Calculated properties

InGaZnO₄ (amorphous, low density, 4.75 g/cm³), O atom (bonded to 3 In and 1 Zn; 3.46 Å from the defect) at an O vacancy (charge 0; the missing O was bonded to 2 In and 1 Zn; nearest metals In at 1.8 Å, Zn at 2.2 Å, In at 2.5 Å, Ga at 3.3 Å and In at 3.6 Å) / r2SCAN (remark: such values missed their lab check; a learned potential made the glass; includes a lasting rearrangement of the glass) / NQCC C_Q for ¹⁷O: 3.45 MHz / η (EFG): 0.85